Calculated properties

DFT-PBEsol run on FeSi (P6/mmm) finished: magnetic moment per atom = 0.57 μB/atom; vs expt.: FeSi (phase not stated): saturation moment per atom 0.1 μB (5 K, disordered alloy, per Fe atom, magnetisation measurements)
MACE-MPA-0+D3(BJ) (machine-learned potential) run on H4 Mg1 O4 Zn1 (P2/m), +1.2% equibiaxial strain in (100) finished: E_strained − E_unstrained = 1.393 meV/atom, mean biaxial stress (tension positive) = 2.253 GPa